DFT results

Crystal, Space group, Functional, Formation energy [eV per atom]
LiBaYCl6, "P-31c, No. 163", r2SCAN+rVV10, -2.6
K3La2PrS6, "C2/m, No. 12", r2SCAN+rVV10, -2.2
TiTaCAs, P-6m2, r²SCAN, -0.9
Sr6CoRu2O12, "C2/m, No. 12", r2SCAN+U, -2.5
RbOsH2Cl8, P-1, r2SCAN+rVV10, -1.0
Zr2CuGa2, "P4/mbm, No. 127", r²SCAN, -0.5
ScIrGaAl4, "P4/mmm, No. 123", r²SCAN, -0.7
Na4Sr2SiP4, "Cc, No. 9", r²SCAN, -0.8